Computed values

Ti2AgZn (No. 99)
functional: r2SCAN meta-GGA
interband contribution to ε_2 at 3 eV: 11
interband contribution to ε_2 at 5 eV: 6.9

Mg14GaSn (No. 123)
functional: r2SCAN meta-GGA
interband contribution to ε_2 at 3 eV: 4.7
interband contribution to ε_2 at 5 eV: 0.93